Computed values

We ran binary-encounter-Bethe (BEB) theory on G0W0 levels//ωB97X-D3(BJ) on gaseous HfCl4(py) (name: tetrachloro(pyridine)hafnium) (remark: not checked against measurements) and found that its ionization rate constant K$_{iz}$ for Maxwellian electrons at T$_e$ = 2 eV is 6.2e-16 m³/s, its ionization rate constant K$_{iz}$ for Maxwellian electrons at T$_e$ = 3 eV is 5.8e-15 m³/s, its ionization rate constant K$_{iz}$ for Maxwellian electrons at T$_e$ = 5 eV is 4.1e-14 m³/s and its ionization rate constant K$_{iz}$ for Maxwellian electrons at T$_e$ = 10 eV is 2.2e-13 m³/s.
When gaseous Mo(CO)5(PH3) (name: pentacarbonyl(phosphine)molybdenum) is calculated with binary-encounter-Bethe (BEB) theory on G0W0 levels//ωB97X-D3(BJ) (remark: not checked against measurements), the ionization rate constant K$_{iz}$ for Maxwellian electrons at T$_e$ = 2 eV is 1.2e-15 m³/s, the ionization rate constant K$_{iz}$ for Maxwellian electrons at T$_e$ = 3 eV is 7.2e-15 m³/s, the ionization rate constant K$_{iz}$ for Maxwellian electrons at T$_e$ = 5 eV is 3.8e-14 m³/s and the ionization rate constant K$_{iz}$ for Maxwellian electrons at T$_e$ = 10 eV is 1.8e-13 m³/s.
We ran binary-encounter-Bethe (BEB) theory on G0W0 levels//ωB97X-D3(BJ) on gaseous SiH2ClI (name: chloroiodosilane) (remark: not checked against measurements) and found that its ionization rate constant K$_{iz}$ for Maxwellian electrons at T$_e$ = 2 eV is 4e-16 m³/s, its ionization rate constant K$_{iz}$ for Maxwellian electrons at T$_e$ = 3 eV is 3.3e-15 m³/s, its ionization rate constant K$_{iz}$ for Maxwellian electrons at T$_e$ = 5 eV is 2.1e-14 m³/s and its ionization rate constant K$_{iz}$ for Maxwellian electrons at T$_e$ = 10 eV is 1e-13 m³/s.
When gaseous InH3(C2H4) (name: (ethylene)trihydridoindium) is calculated with binary-encounter-Bethe (BEB) theory on G0W0 levels//ωB97X-D3(BJ) (remark: not checked against measurements), the ionization rate constant K$_{iz}$ for Maxwellian electrons at T$_e$ = 2 eV is 3.4e-16 m³/s, the ionization rate constant K$_{iz}$ for Maxwellian electrons at T$_e$ = 3 eV is 2.7e-15 m³/s, the ionization rate constant K$_{iz}$ for Maxwellian electrons at T$_e$ = 5 eV is 1.7e-14 m³/s and the ionization rate constant K$_{iz}$ for Maxwellian electrons at T$_e$ = 10 eV is 8.2e-14 m³/s.
We ran binary-encounter-Bethe (BEB) theory on G0W0 levels//ωB97X-D3(BJ) on gaseous CCl3I (name: trichloroiodomethane) (remark: not checked against measurements) and found that its ionization rate constant K$_{iz}$ for Maxwellian electrons at T$_e$ = 2 eV is 4.8e-16 m³/s, its ionization rate constant K$_{iz}$ for Maxwellian electrons at T$_e$ = 3 eV is 4e-15 m³/s, its ionization rate constant K$_{iz}$ for Maxwellian electrons at T$_e$ = 5 eV is 2.6e-14 m³/s and its ionization rate constant K$_{iz}$ for Maxwellian electrons at T$_e$ = 10 eV is 1.3e-13 m³/s.
When gaseous SbO (name: antimony monoxide) is calculated with binary-encounter-Bethe (BEB) theory on Hartree-Fock orbitals with an ωB97M-V threshold (remark: not checked against measurements), the ionization rate constant K$_{iz}$ for Maxwellian electrons at T$_e$ = 2 eV is 3.3e-16 m³/s and the ionization rate constant K$_{iz}$ for Maxwellian electrons at T$_e$ = 3 eV is 2.1e-15 m³/s.
We ran binary-encounter-Bethe (BEB) theory on G0W0 levels//ωB97X-D3(BJ) on gaseous Te(NH2)2 (name: diamidotellurium) (remark: not checked against measurements) and found that its ionization rate constant K$_{iz}$ for Maxwellian electrons at T$_e$ = 2 eV is 8.3e-16 m³/s, its ionization rate constant K$_{iz}$ for Maxwellian electrons at T$_e$ = 3 eV is 4.8e-15 m³/s, its ionization rate constant K$_{iz}$ for Maxwellian electrons at T$_e$ = 5 eV is 2.4e-14 m³/s and its ionization rate constant K$_{iz}$ for Maxwellian electrons at T$_e$ = 10 eV is 9.7e-14 m³/s.
When gaseous GaMe(NHtBu) (name: (tert-butylamido)(methyl)gallium) is calculated with binary-encounter-Bethe (BEB) theory on G0W0 levels//ωB97X-D3(BJ) (remark: not checked against measurements), the ionization rate constant K$_{iz}$ for Maxwellian electrons at T$_e$ = 2 eV is 8.5e-16 m³/s, the ionization rate constant K$_{iz}$ for Maxwellian electrons at T$_e$ = 3 eV is 5.5e-15 m³/s, the ionization rate constant K$_{iz}$ for Maxwellian electrons at T$_e$ = 5 eV is 3.1e-14 m³/s and the ionization rate constant K$_{iz}$ for Maxwellian electrons at T$_e$ = 10 eV is 1.5e-13 m³/s.
We ran binary-encounter-Bethe (BEB) theory on G0W0 levels//ωB97X-D3(BJ) on gaseous GaMe(NMe2) (name: (dimethylamido)(methyl)gallium) (remark: not checked against measurements) and found that its ionization rate constant K$_{iz}$ for Maxwellian electrons at T$_e$ = 2 eV is 8e-16 m³/s, its ionization rate constant K$_{iz}$ for Maxwellian electrons at T$_e$ = 3 eV is 4.7e-15 m³/s, its ionization rate constant K$_{iz}$ for Maxwellian electrons at T$_e$ = 5 eV is 2.5e-14 m³/s and its ionization rate constant K$_{iz}$ for Maxwellian electrons at T$_e$ = 10 eV is 1.2e-13 m³/s.
We ran binary-encounter-Bethe (BEB) theory on G0W0 levels//ωB97X-D3(BJ) on gaseous Sc(allyl)3 (name: tris(allyl)scandium) (remark: not checked against measurements) and found that its ionization rate constant K$_{iz}$ for Maxwellian electrons at T$_e$ = 2 eV is 1.8e-15 m³/s, its ionization rate constant K$_{iz}$ for Maxwellian electrons at T$_e$ = 3 eV is 1e-14 m³/s, its ionization rate constant K$_{iz}$ for Maxwellian electrons at T$_e$ = 5 eV is 5.1e-14 m³/s and its ionization rate constant K$_{iz}$ for Maxwellian electrons at T$_e$ = 10 eV is 2.3e-13 m³/s.
We ran binary-encounter-Bethe (BEB) theory on G0W0 levels//ωB97X-D3(BJ) on gaseous PH (name: phosphorus monohydride) (remark: not checked against measurements) and found that its ionization rate constant K$_{iz}$ for Maxwellian electrons at T$_e$ = 2 eV is 1.8e-16 m³/s, its ionization rate constant K$_{iz}$ for Maxwellian electrons at T$_e$ = 3 eV is 1.4e-15 m³/s, its ionization rate constant K$_{iz}$ for Maxwellian electrons at T$_e$ = 5 eV is 8.3e-15 m³/s and its ionization rate constant K$_{iz}$ for Maxwellian electrons at T$_e$ = 10 eV is 3.8e-14 m³/s.
We ran binary-encounter-Bethe (BEB) theory on G0W0 levels//ωB97X-D3(BJ) on gaseous RuF3(OH) (name: trifluoro(hydroxo)ruthenium) (remark: not checked against measurements; a ground state's spin is unsure) and found that its ionization rate constant K$_{iz}$ for Maxwellian electrons at T$_e$ = 2 eV is 5.7e-17 m³/s, its ionization rate constant K$_{iz}$ for Maxwellian electrons at T$_e$ = 3 eV is 7.7e-16 m³/s, its ionization rate constant K$_{iz}$ for Maxwellian electrons at T$_e$ = 5 eV is 7.3e-15 m³/s and its ionization rate constant K$_{iz}$ for Maxwellian electrons at T$_e$ = 10 eV is 5e-14 m³/s.
We ran binary-encounter-Bethe (BEB) theory on G0W0 levels//ωB97X-D3(BJ) on gaseous Te(NHMe)(NEtMe) (name: (ethylmethylamido)(methylamido)tellurium) (remark: not checked against measurements) and found that its ionization rate constant K$_{iz}$ for Maxwellian electrons at T$_e$ = 2 eV is 1.3e-15 m³/s, its ionization rate constant K$_{iz}$ for Maxwellian electrons at T$_e$ = 3 eV is 7.7e-15 m³/s, its ionization rate constant K$_{iz}$ for Maxwellian electrons at T$_e$ = 5 eV is 4e-14 m³/s and its ionization rate constant K$_{iz}$ for Maxwellian electrons at T$_e$ = 10 eV is 1.8e-13 m³/s.
We ran binary-encounter-Bethe (BEB) theory on G0W0 levels//ωB97X-D3(BJ) on gaseous TeO2(OH)2 (name: dihydroxodioxotellurium) (remark: not checked against measurements) and found that its ionization rate constant K$_{iz}$ for Maxwellian electrons at T$_e$ = 2 eV is 1e-16 m³/s, its ionization rate constant K$_{iz}$ for Maxwellian electrons at T$_e$ = 3 eV is 1.2e-15 m³/s, its ionization rate constant K$_{iz}$ for Maxwellian electrons at T$_e$ = 5 eV is 9.6e-15 m³/s and its ionization rate constant K$_{iz}$ for Maxwellian electrons at T$_e$ = 10 eV is 6e-14 m³/s.
When gaseous C2F4 (name: tetrafluoroethylene) is calculated with binary-encounter-Bethe (BEB) theory on G0W0 levels//ωB97X-D3(BJ) (remark: not checked against measurements), the ionization rate constant K$_{iz}$ for Maxwellian electrons at T$_e$ = 2 eV is 5.8e-17 m³/s, the ionization rate constant K$_{iz}$ for Maxwellian electrons at T$_e$ = 3 eV is 5.5e-16 m³/s, the ionization rate constant K$_{iz}$ for Maxwellian electrons at T$_e$ = 5 eV is 4.6e-15 m³/s and the ionization rate constant K$_{iz}$ for Maxwellian electrons at T$_e$ = 10 eV is 3.3e-14 m³/s.
When gaseous Zr(SiH3)(NMe2)3 (name: tris(dimethylamido)(silyl)zirconium) is calculated with binary-encounter-Bethe (BEB) theory on Hartree-Fock orbitals with an ωB97M-V threshold (remark: not checked against measurements), the ionization rate constant K$_{iz}$ for Maxwellian electrons at T$_e$ = 2 eV is 1.2e-15 m³/s, the ionization rate constant K$_{iz}$ for Maxwellian electrons at T$_e$ = 3 eV is 8.1e-15 m³/s, the ionization rate constant K$_{iz}$ for Maxwellian electrons at T$_e$ = 5 eV is 4.7e-14 m³/s and the ionization rate constant K$_{iz}$ for Maxwellian electrons at T$_e$ = 10 eV is 2.3e-13 m³/s.